compound	space group	case	functional	remark	result
TaW2	C2/m, No. 12	-	N12	-	calculated band-gap energy 0.00 eV
ZrTiSiGe(010) slab	Pm, No. 6	16.6 Å film	DFT-LDA	doubtful: it includes the strain energy of another functional's geometry	surface energy per unit area 2.00 J/m2
Y3Sn7	Cmmm, No. 65	-	HSE06 hybrid DFT	-	electronic density of states near the Fermi level (within about 0.2 eV) 0.338 states/eV per atom
In2TeSe	P-6m2, No. 187	substitutional Zn impurity at the In site (next to 1 In and 3 Te), 1 in 16	HSE06+D3(BJ)	-	calculated electronic gap between occupied and empty levels 0.000 eV
ZrNi4Ga	F-43m, No. 216	substitutional Cd impurity at the Ga site, 1 in 4	HSE06 hybrid DFT	-	electronic density of states near the Fermi level (within about 0.4 eV) 0.556 states/eV per atom
TiVO4	P21/m	-	PBEsol+DMFT	-	largest paramagnetic-state d-shell local moment at long times 0.931 Bohr magnetons; largest instantaneous d-shell magnetic moment 1.577 Bohr magnetons
CaCu2P2	I4/mmm	neutral Ca vacancy, 25-atom cell	HSE06 hybrid DFT	-	electronic density of states near the Fermi level (within about 0.4 eV) 0.133 states/eV per atom
BaMoO4	P21/m	(001) surface, 14.9 Å film	HLE16	-	electron affinity 3.15 eV
Ta4AuSiC2	P-6m2	neutral Au vacancy, 32-atom cell	DFT (PBEsol)	-	electronic density of states near the Fermi level (within about 0.4 eV) 0.468 states/eV per atom
AuAg4Al	Cmmm, No. 65	-	mBEEF	doubtful: it includes the strain energy of another functional's geometry	enthalpy of formation -0.15 eV/atom
PtAgF4	Fmmm, No. 69	substitutional Hg impurity at the Ag site, 1 in 4	MACE-MPA-0 (machine-learned potential)	-	substitution energy -0.56 eV
Ba3Cu2O6	I4/mmm	(101) surface, 7.7 Å film	r2SCAN meta-GGA	-	vacuum work function 4.56 eV
Sn3Ge8Si	P3m1	P substituting for Ge (site 4 of 8), 1 in 24	DFT (PBEsol)	doubtful	substitution energy -0.03 eV
FeCoAl2	P4/mmm, No. 123	-	DFT (PBEsol)	-	lattice parameter a 2.831 Å; c-axis lattice parameter 5.672 Å
scheelite-type ScVO4	I41/a	(101) surface, 8.8 Å film	DFT (PBEsol)	-	ionization potential (IP) 6.55 eV
Pt2CuGa	P4/mmm	neutral Cu-on-Pt antisite, 32-atom cell, from the pure elements	DFT (PBEsol)	-	formation energy E_f 0.61 eV